Q: What does r2SCAN give for Sn on C's site in Si2CN4 (space group Aea2)?
A: The shortest Sn–N bond length, q = -1 is 1.93 Å, the Sn dopant offset from the lattice site at q = -1 is 0.89 Å, the shortest Sn–N bond length, q = -2 is 1.98 Å and the Sn dopant offset from the lattice site at q = -2 is 1.39 Å.